| crystal | system | theory | remark | result |
|---|---|---|---|---|
| clean 2×1 surface of pseudomorphic Ge$_{0.875}$Sn$_{0.125}$(001) with the Ge in-plane lattice parameter (in-plane strain −1.9%) | reaction PH3(g) → PH2* + H* (dissociative adsorption) at the two atoms of one dimer (bare Ge and bare Ge), surface cell area 2.56 nm² | r2SCAN+rVV10 | one random arrangement of the alloy | zero-point correction to the activation barrier (from the adsorbed state) -0.11 eV; zero-point correction to the transition-state energy (relative to the separated reactants) -0.02 eV; zero-point correction to the adsorption energy before reaction 0.09 eV; zero-point correction to the reaction energy (from the separated reactants to the product) 0.04 eV |
| H-covered silicon (001) surface with 2×1 periodicity, apart from the reaction site, containing one Ga atom in the nearest like top-layer site not bonded to the reaction site | reaction SiH2Cl2(g) → SiH2Cl* + Cl* (dissociative adsorption) at the two atoms of one dimer (bare Si and bare Si), no H bonded to Ga, surface unit cell of 2.36 nm² | r2SCAN+rVV10 | - | zero-point correction to the activation barrier (from the adsorbed state) -0.01 eV; zero-point correction to the transition-state energy (relative to the separated reactants) 0.00 eV; zero-point correction to the adsorption energy before reaction 0.02 eV; zero-point correction to the reaction energy (from the separated reactants to the product) 0.02 eV |
| (0001) face of beta-Si$_3$N$_4$ carrying 6.0 NH$_2$ and 6.0 NH groups per square nanometer | etch step (*N)2(*NH)Sn(NH2) + HF(g) + H2O(g) → (*N)2(*NH)SnF + H2O(g) + NH3(g) (HF replacing NH2, with H2O as the proton's relay; Sn in place of the reacting Si atom), 1.50 nm² supercell | r2SCAN+rVV10 | - | zero-point correction to the activation barrier (from an intermediate) 0.03 eV; zero-point correction to the transition-state energy (relative to the separated reactants) 0.08 eV; zero-point correction to the co-adsorption energy of both molecules before reaction 0.21 eV; zero-point correction to the reaction energy (from the separated reactants to the separated products) 0.04 eV |
| clean 2×1 surface of pseudomorphic Si$_{0.75}$Ge$_{0.25}$(001) with the Si in-plane lattice parameter (in-plane strain −1.0%) | reaction AsH3(g) → AsH2* + H* (dissociative adsorption) at the two atoms of one dimer (bare Ge and bare Ge), surface cell area 2.36 nm² | r2SCAN+rVV10 | one random arrangement of the alloy; the adsorbed state is at another site | zero-point correction to the activation barrier (from the adsorbed state) -0.09 eV; zero-point correction to the adsorption energy before reaction 0.07 eV |
| (0001) face of 4H-SiC with one fluorine atom bonded to every surface silicon atom | etch step (*C)3SiF + HF(g) → (*C)2SiF2 + *CH (HF breaking the Si-C back bond), 0.98 nm² supercell | r2SCAN+rVV10 | on the hexagonally stacked one of this polytype's two terraces | zero-point correction to the activation barrier (from the adsorbed state) -0.04 eV; zero-point correction to the transition-state energy (relative to the separated reactants) -0.02 eV; zero-point correction to the adsorption energy before reaction 0.02 eV; zero-point correction to the reaction energy (from the separated reactants to the product) 0.12 eV |
| otherwise H-terminated Si(110) | reaction Si3H8(g) → Si2H5* + SiH3* (dissociative adsorption) at two bonded surface atoms (bare Si and bare Si), surface cell area 1.25 nm² | r2SCAN+rVV10 | - | zero-point correction to the activation barrier (from the adsorbed state) -0.05 eV; zero-point correction to the transition-state energy (relative to the separated reactants) -0.02 eV; zero-point correction to the adsorption energy before reaction 0.03 eV; zero-point correction to the reaction energy (from the separated reactants to the product) 0.08 eV |
| clean Ge(001)-2×1 | reaction SiH3CH3(g) → SiH2CH3* + H* (dissociative adsorption) at neighbouring atoms of two dimers in one row (bare Ge and bare Ge), 2.56 nm² cell | r2SCAN+rVV10 | - | zero-point correction to the activation barrier (from the adsorbed state) -0.06 eV; zero-point correction to the transition-state energy (relative to the separated reactants) -0.05 eV; zero-point correction to the adsorption energy before reaction 0.01 eV; zero-point correction to the reaction energy (from the separated reactants to the product) 0.02 eV |
| hydroxylated monoclinic HfO2(-111), with 2.3 terminal OH and 2.3 bridging OH per nm² | reaction O-H* + TaCl5 → O-TaCl4* + HCl (first ligand exchange), 1.31 nm² cell | r2SCAN+rVV10 | other bonds change too; the saddle may be that of another motion | zero-point correction to the activation barrier (from the adsorbed state) -0.11 eV; zero-point correction to the transition-state energy (relative to the separated reactants) -0.08 eV |
| α-cristobalite SiO$_2$(101) with 4.9 Q3 silanols per nm² | etch step (*O)2SiF2 + HCl(g) → (*O)SiClF2 + *OH (HCl breaking the Si-O back bond; once the site has reacted with 1 HF), surface unit cell of 1.63 nm² | r2SCAN+rVV10 | - | zero-point correction to the activation barrier (from the adsorbed state) -0.04 eV; zero-point correction to the transition-state energy (relative to the separated reactants) 0.02 eV; zero-point correction to the adsorption energy before reaction 0.06 eV; zero-point correction to the reaction energy (from the separated reactants to the product) 0.13 eV |
| W(110) with a terrace F density of 3.5 per nm² | etch step *WOF + *F → WOF2(g) (the W is an adatom, and takes F from the terrace), surface unit cell of 1.13 nm² | r2SCAN+rVV10 | - | zero-point correction to the activation barrier -0.01 eV |
| H-covered GaP(001)-2×2 | reaction Zn(CH3)2(g) + H* → ZnCH3* + CH4(g) (exchange with a surface group; the molecule's C atom bonds to the surface group's H atom, and the rest of the molecule stays on the surface) at a surface P atom, one H on each dimer, 1.18 nm² cell | r2SCAN+rVV10 | - | zero-point correction to the activation barrier (from the adsorbed state) -0.07 eV; zero-point correction to the transition-state energy (relative to the separated reactants) -0.05 eV; zero-point correction to the adsorption energy before reaction 0.03 eV; zero-point correction to the reaction energy (from the separated reactants to the separated products) 0.06 eV |
| Si$_{0.5}$Ge$_{0.5}$(100)-(2×1) slab with every dimer atom bonded to a single F | etch step F2(g) → F (on a further Si) + F (on its neighbour Si and a further Ge), with the surface's Si-Ge parted (the first reaction of F2 near the Si-Ge dimer bond of (*Ge)(*GeF)(*Si)SiF), one Si at the site coordinated before the step to F at 1.59 Å, Si at 2.36 Å and Ge at 2.39 and 2.47 Å, 1.22 nm² simulation cell | r2SCAN+rVV10 | one random arrangement of the alloy | zero-point correction to the activation barrier (from the adsorbed state) -0.02 eV; zero-point correction to the transition-state energy (relative to the separated reactants) 0.01 eV; zero-point correction to the adsorption energy before reaction 0.03 eV; zero-point correction to the reaction energy (from the separated reactants to the product) 0.05 eV |
| α-AlF3(11-20) | ligand transfer F* + HCl → Cl* + HF, which hands Cl to a top Al atom (originally bonded to 5 F), 1.39 nm² cell | r2SCAN+rVV10 | - | zero-point correction to the activation barrier (from the adsorbed state) -0.06 eV; zero-point correction to the transition-state energy (relative to the separated reactants) 0.01 eV; zero-point correction to the adsorption energy before reaction 0.06 eV; zero-point correction to the reaction energy (from the separated reactants to the separated products) 0.04 eV |
| hydrogen-covered Si(001)-(2×1) surface, apart from the reaction site, with one tin atom directly underneath that site | reaction SiH2Cl2(g) → SiH2Cl* + Cl* (dissociative adsorption) at the two atoms of one dimer (bare Si and bare Si), surface cell area 2.36 nm² | r2SCAN+rVV10 | - | zero-point correction to the activation barrier (from the adsorbed state) -0.01 eV; zero-point correction to the transition-state energy (relative to the separated reactants) 0.00 eV; zero-point correction to the adsorption energy before reaction 0.01 eV; zero-point correction to the reaction energy (from the separated reactants to the product) 0.02 eV |
| O(2×1)/Mo(110) (θ = 0.50 ML, threefold hollow) | reaction NH3 → NH2* + H* (dissociative adsorption), surface cell area 1.12 nm² | r2SCAN+rVV10 | - | zero-point correction to the activation barrier (from the adsorbed state) -0.18 eV; zero-point correction to the transition-state energy (relative to the separated reactants) -0.05 eV; zero-point correction to the adsorption energy before reaction 0.12 eV; zero-point correction to the reaction energy (from the separated reactants to the product) 0.09 eV |
| (111)-oriented copper with a clean surface | etch step HCl(g) → Cl (on 3 Cu) + H (on 3 Cu) (HCl breaking its H-Cl bond), surface unit cell of 0.88 nm² | r2SCAN+rVV10 | - | zero-point correction to the activation barrier (from the adsorbed state) -0.10 eV; zero-point correction to the transition-state energy (relative to the separated reactants) -0.10 eV; zero-point correction to the adsorption energy before reaction 0 eV; zero-point correction to the reaction energy (from the separated reactants to the product) 0.02 eV |
| Ir(111) with a terrace Cl density of 3.9 per nm² | etch step *IrCl3 + *Cl → IrCl4(g) (the Ir is an adatom, and takes Cl from the terrace), surface unit cell of 1.02 nm² | r2SCAN+rVV10 | - | zero-point correction to the activation barrier 0.00 eV |
| hydroxylated bixbyite In2O3(111), with 3.4 bridging OH per nm² | reaction O-H* + In(acac)3 → O-In(acac)2* + Hacac (first ligand exchange), 1.78 nm² cell | r2SCAN+rVV10 | crowded by its periodic images | zero-point correction to the activation barrier (from the adsorbed state) -0.01 eV; zero-point correction to the transition-state energy (relative to the separated reactants) 0.03 eV |
| F/H-terminated AlN(10-10) (one F per surface Al, one H per surface N) | etch step *AlF + HCl(g) → *AlF-Cl + H (on 1 N) (HCl splitting its H-Cl bond), 0.93 nm² supercell | r2SCAN+rVV10 | - | zero-point correction to the activation barrier (from the adsorbed state) -0.05 eV; zero-point correction to the transition-state energy (relative to the separated reactants) -0.01 eV; zero-point correction to the adsorption energy before reaction 0.04 eV; zero-point correction to the reaction energy (from the separated reactants to the product) 0.14 eV |
| bare Cu$_2$O(111) surface | ligand transfer O* + SF4 → O-SF3* + F*, which hands F to a top Cu atom (originally bonded to 1 O), surface unit cell of 1.24 nm² | r2SCAN+rVV10 | - | zero-point correction to the activation barrier (from the adsorbed state) -0.03 eV; zero-point correction to the transition-state energy (relative to the separated reactants) -0.03 eV; zero-point correction to the adsorption energy before reaction 0 eV |
| hydroxylated β-Ga$_2$O$_3$(010) with 5.8 terminal and 5.8 bridging OH/nm² | reaction O-H* + MoO2Cl2 → O-MoO2Cl* + HCl (first ligand exchange), surface cell area 1.37 nm² | r2SCAN+rVV10 | - | zero-point correction to the activation barrier (from the adsorbed state) -0.11 eV; zero-point correction to the transition-state energy (relative to the separated reactants) -0.09 eV; zero-point correction to the adsorption energy before reaction 0.02 eV; zero-point correction to the reaction energy (from the separated reactants to the separated products) -0.11 eV |
| Si(001)-(2×1):H surface, apart from the reacting sites | reaction Ge2H6(g) → GeH3* + GeH3* (dissociative adsorption; GeH3 goes to the Si atom and GeH3 to the As atom) at the two atoms of one dimer (bare Si and bare As), surface cell area 2.36 nm² | r2SCAN+rVV10 | - | zero-point correction to the activation barrier (from the adsorbed state) -0.07 eV; zero-point correction to the transition-state energy (relative to the separated reactants) -0.05 eV; zero-point correction to the adsorption energy before reaction 0.02 eV; zero-point correction to the reaction energy (from the separated reactants to the product) 0.02 eV |
| bare anatase TiO2(101) | reaction HfCl4 → HfCl3* + Cl* (dissociative adsorption), 1.16 nm² cell | r2SCAN+rVV10 | - | zero-point correction to the activation barrier (from the adsorbed state) -0.02 eV; zero-point correction to the transition-state energy (relative to the separated reactants) 0.01 eV; zero-point correction to the adsorption energy before reaction 0.03 eV; zero-point correction to the reaction energy (from the separated reactants to the product) 0.02 eV |
| otherwise bare GaN (10-10) face strained +3.0% parallel to the surface | reaction CH3* + H* → CH4(g) (recombinative desorption) at two bonded surface atoms (Ga-CH3 and N-H), surface cell area 1.40 nm² | r2SCAN+rVV10 | - | zero-point correction to the activation barrier -0.15 eV; zero-point correction to the reaction energy (to the separated products) -0.08 eV |
| 2×1 reconstruction of the clean Ge(001) surface | reaction PH3(g) → PH2* + H* (dissociative adsorption; PH2 goes to the Ge atom and H to the Sn atom) at the two atoms of one dimer (bare Ge and bare Sn), surface cell area 2.56 nm² | r2SCAN+rVV10 | - | zero-point correction to the activation barrier (from the adsorbed state) -0.12 eV; zero-point correction to the transition-state energy (relative to the separated reactants) -0.03 eV; zero-point correction to the adsorption energy before reaction 0.08 eV; zero-point correction to the reaction energy (from the separated reactants to the product) 0.01 eV |
| unpassivated Rh(111) surface | reaction AlMe2* → AlMe* + Me* (further dissociation; following AlMe3 → AlMe2* + Me*; the grafted Al is bonded to three Rh of the surface), surface cell area 0.99 nm² | r2SCAN+rVV10 | r2SCAN+rVV10's magnetism here may be an artefact | zero-point correction to the activation barrier -0.02 eV; zero-point correction to the reaction energy -0.02 eV |
| (0001)-oriented Ru surface carrying 25% of a monolayer of O in hcp hollows with 2×2 ordering | reaction NH3 → NH2* + H* (dissociative adsorption), surface cell area 1.01 nm² | r2SCAN+rVV10 | - | zero-point correction to the activation barrier (from the adsorbed state) -0.14 eV; zero-point correction to the transition-state energy (relative to the separated reactants) -0.01 eV; zero-point correction to the adsorption energy before reaction 0.13 eV; zero-point correction to the reaction energy (from the separated reactants to the product) 0.06 eV |